First-principles data

Crystal & Symmetry & Theory & Percentage fall in electron velocity from its maximum on doubling the field [%] & Electron peak velocity v_peak [10⁷ cm/s] & Electric field to reach 90% of the maximum electron drift velocity [kV/cm] & MC-simulated electron mobility μ_n along the applied field [cm2/V·s] & Field strength at which the electron drift velocity v_d peaks [kV/cm] & Electron ⟨E⟩ at 100 kV/cm [eV] \\
\hline
ordered Mg₀.₂₅Cd₀.₂₅Zn₀.₅Se & I-42m & ensemble Monte Carlo (on r2SCAN's valleys corrected by HSE06) & 30 & 1.79 & 31 & 630 & 40 & 1.088 \\